Calculated properties

Within DFT-HSE06, AsNbO4 (space group P2_1, No. 4) is found to have an a of 5.781 Å, a unit-cell parameter b of 5.530 Å and a c-axis lattice parameter of 7.013 Å.

Within DFT-HSE06, vanadium substituting for Cr (12-fold site) in Cr23C6 (space group Fm-3m, No. 225) (1 in 23) is found to have a near-Fermi-level density of states (DOS, window half-width ≈ 0.4 eV) of 0.492 states/eV per atom.

Hf_Ti (site 2 of 3) in MgTi5Ni6 (space group C2/m, No. 12) (1 in 10) was studied in DFT-r2SCAN, where its near-Fermi-level density of states (DOS, window half-width ≈ 0.4 eV) equals 0.892 states/eV per atom.

Within DFT-r2SCAN, the (100) surface plane of YRuSi (space group P4/nmm, No. 129) (14.6 Å film) is found to have a surface energy per unit area of 1.80 J/m².

Within r2SCANh, neutral Vac_Se (site 4 of 4) in SnPt2S2Se4 (space group P3m1, No. 156) (36-atom cell) is found to have a computed largest eigenvalue gap in the neighborhood of the Fermi level of 0.410 eV and a computed ε(lowest unoccupied) − ε(highest occupied) of 0.410 eV.

Within DFT-HSE06, the (11-20) surface of KIrF6 (space group R-3m) (3.8 Å film) is found to have an ionisation energy of 8.24 eV.

Within DFT-r2SCAN, CoPd (space group P-6m2, No. 187) is found to have a computed band-gap energy of 0.00 eV. In experiments on Pd0.5Co0.5 (alloy), the band gap is 0 eV (metallic, no gap).

Within DFT-PBEsol, LaV6Sn6 (space group P6/mmm, No. 191) (remark: without LO-TO splitting) is found to have a top zone-centre optical mode of 306 cm^-1.

Within DFT-r2SCAN, La6RhP2S3 (space group C2/m, No. 12) is found to have an a of 18.36 Å, a unit-cell parameter b of 4.201 Å and a c-axis lattice parameter of 8.529 Å.

The (100) surface of CaNbIr2Al (space group I-4m2) (8.3 Å film) was studied in DFT-r2SCAN, where its computed band-gap energy equals 0.00 eV.

W_V in B2 VRu (1 in 16) was studied in DFT-HSE06 (remark: doubtful: it includes the strain energy of another functional's geometry), where its substitutional energy equals 0.52 eV.

YLuSb2O8 (space group C2, No. 5) was studied in DFT-HSE06, where its computed band-gap energy equals 4.17 eV.